* BeCN2 (I-4m2): r2SCAN mean polar LO phonon energy 115 meV
* monoclinic La₂ScAlS₆ (P2₁/c, #14): r2SCAN average on-site force constant of La 111 N/m, average on-site force constant of Sc 138 N/m, average on-site force constant of Al 111 N/m, average on-site force constant of S 109 N/m